DFT results

* trigonal ReSSe (P-3m1, no. 164), (0001) plane strained biaxially by +1%: PBE+D3(BJ) density of states within about 0.2 eV of the Fermi level 0.601 states/eV per atom, energy relative to the unstrained cell 0.906 meV/atom, mean in-plane stress, positive in tension 0.768 GPa
* L12 ScIn<sub>3</sub>: PBEsol density of states within about 0.2 eV of the Fermi level 0.491 states/eV per atom
* rhombohedral InB<sub>4</sub>As<sub>5</sub> (R3m, no. 160): LDA (remark: doubtful) density of states within about 0.2 eV of the Fermi level 0.228 states/eV per atom
* SnSi2Ge3 (P3m1): PBE density of states within about 0.2 eV of the Fermi level 0.044 states/eV per atom
* rhombohedral RhCo (R-3m, no. 166), at a pressure of 8 GPa: r²SCAN density of states within about 0.2 eV of the Fermi level 1.028 states/eV per atom, mean Fermi velocity 4.211 10⁵ m/s, spin polarisation near the Fermi level -60.31 %, largest spin moment on one atom 2.086 μB
* FeRu (P4/mmm): PBE+D2 (remark: doubtful) density of states within about 0.2 eV of the Fermi level 1.334 states/eV per atom, mean Fermi velocity 4.478 10⁵ m/s
* ZrTi2 (P6/mmm): r²SCAN density of states within about 0.2 eV of the Fermi level 0.952 states/eV per atom, mean Fermi velocity 2.513 10⁵ m/s
* trigonal In<sub>3</sub>Te<sub>2</sub>S (P-3m1, no. 164), (0001) plane strained biaxially by +1.5%: RPBE+D3 density of states within about 0.2 eV of the Fermi level 0.451 states/eV per atom
* HfZrSn2Se8, sheet, -1.5% biaxial strain in its plane: LDA (VWN) (remark: doubtful) density of states within about 0.2 eV of the Fermi level 0.196 states/eV per atom
* orthorhombic Ni<sub>3</sub>In<sub>3</sub>Sb<sub>2</sub> (Pmm2, no. 25), in the Ag<sub>3</sub>In<sub>3</sub>Sb<sub>2</sub> lattice: PBEsol density of states within about 0.2 eV of the Fermi level 0.825 states/eV per atom
* LiNiGa2 (Fm-3m): LDA density of states within about 0.2 eV of the Fermi level 0.228 states/eV per atom, mean Fermi velocity 10.10 10⁵ m/s, shear modulus (Hill average) 53.82 GPa, Young's modulus (Hill average) 140.2 GPa, elastic constant C11 143.8 GPa, elastic constant C12 105.2 GPa
* hexagonal Cd<sub>3</sub>Y<sub>2</sub>In<sub>3</sub> (P-6m2, no. 187): PW91 density of states within about 0.2 eV of the Fermi level 0.555 states/eV per atom